Compound; Symmetry; Method; Result
GeTaS4; Imm2; r²SCAN+rVV10; net magnetic moment μ 0.00 μB/atom
Be₄As₂S; I4̄m2, No. 119; r²SCAN+rVV10; "shear modulus of elasticity 69 GPa; E 164 GPa"